Calculated properties

PBEsol gives BaAlAsPO8 [P3m1] (remark: doubtful: the cell and its end members may not have kept one structure) a ΔE_mix vs. P-3m1 BaAlP2O8 and P-3m1 BaAlAs2O8 of 11.29 meV atom⁻¹.